Q: What does PET-OMat-S (machine-learned potential) give for Pb2TeS (space group R-3m) (+3% biaxial strain in (0001), no Poisson relaxation)?
A: The ΔE vs. the undeformed cell is 15.80 meV atom⁻¹ and the direction-averaged in-plane stress σip (positive for tension) is 2.655 GPa.

Task: estimate the SevenNet-l3i5 (machine-learned potential) result for rock-salt CdTe (space group Fm-3m) (+1% biaxial strain in the (001) plane, other dimensions held).
Answer: ΔE vs. the undeformed cell 1.926 meV atom⁻¹ and direction-averaged in-plane stress σip (positive for tension) 1.037 GPa